Computed values

| Formula | Functional | Energy change from the start [eV] |
|---|---|---|
| Si: silicon with 1 Ge and 1 Sb added, and 3 Si removed, in charge state −1, structure 55f95a | PBEsol | -1.11 |